Calculated properties

compound & system & functional & remark & avg. reaction energy, zero to current coverage [eV] \\
\hline
(010) face of orthorhombic NiSi (Pnma, b shortest), initially bare, with fluorine adsorbed at an areal density of 0.9 atoms nm⁻² & reaction F(g) → F(surface), surface area of 1.13 nm² per cell & rev-vdW-DF2//r2SCAN+rVV10 & not checked against measurements; a rebuilt layer, which a real surface needn't reach; the starting surface has a lower form & -5.58 \\